Computed values

crystal; space group; method; calculated band gap [eV]
CdZn2BeS4; P-42m, no. 111; HSE06; 3.35
NaCN; Cc, no. 9; PBE0; 7.55